r2SCAN+rVV10 gives tetragonal CH3LaO7S (P43) a gap slope with pressure of 30.0 meV/GPa, a calculated gap slope with log volume of -1.39 eV, a calculated least direct gap slope with log volume of -1.39 eV and a hydrostatic bulk modulus of 46.4 GPa.